Au on Si's site next to interstitial C in diamond cubic Si in Fd-3m (net spin 2 μB at charge +1 and 1 μB at charge 0) was studied in HSE06 + one-dimensional multiphonon theory (remark: the same atoms are lower as another defect; the spin is unsure; from an extrapolated curve; such values missed their lab check badly, and real capture can be far faster), where its direct nonradiative multiphonon hole capture cross section at T = 300 K, initial charge state 0 equals 4.5e-14 cm², its direct nonradiative multiphonon hole capture cross section at T = 150 K, initial charge state 0 equals 7.4e-14 cm², its direct nonradiative multiphonon hole capture cross section at T = 450 K, initial charge state 0 equals 3.2e-14 cm², its direct multiphonon hole capture coefficient at 300 K for the defect in charge state 0 equals 6.9e-07 cm³/s and its activation energy of the hole capture cross section near 300 K for charge state 0 equals -0.02 eV.
Within r²SCAN ΔSCF on r²SCAN+rVV10 geometries, a surface Hf atom (bonded to 5 O and F; 4.0 Å below the adsorbate-free surface's top heavy atom) beside reacted SiCl4 (split into Cl3Si (on O) and Cl (on Hf)) on non-crystalline HfO2 carrying 6.7 fluorine atoms per nm² of surface (coverage = 0.84/nm2) (remark: its lab check passed, but had no case like this; one small patch, and a learned potential made the glass; the surface is metastable, as it has a lower form; other products may be lower; less sure for a transition metal in a compound) is found to have a Hf 4f7/2 CLS relative to the substrate component of 0.65 eV, a Hf 4f7/2 BE shift from the substrate line (initial-state part only) of 0.61 eV and a relaxation contribution to the Hf 4f7/2 chemical shift with respect to the substrate peak of 0.04 eV.
A Si-for-Y substitution (SiY) in bixbyite yttrium oxide (6-fold O-coordinated Y site, mean distance 2.28 Å, total magnetic moment 1 μB for q = 0 and 0 μB for q = -1, metastable configuration for q = -1) was studied in HISS (remark: one charge is never the lowest (negative U); a lower electronic state was found; such barriers missed their lab check, and real ones can be far lower), where its electron capture barrier Eb (classical, CCD, initial charge state q = 0) equals 0.18 eV and its Marcus barrier height for electron trapping at the defect with charge 0 equals 0.18 eV.
Within DFT-r2SCAN, lithium and tantalum co-doped zinc blende AlN, 8.33 at.% Li and 8.33 at.% Ta on the cation sublattice (zero stress, one Al40Li4Ta4N48 special quasirandom structure (SQS)) (remark: not checked against measurements) is found to have a cell parameter a of 4.424 Å.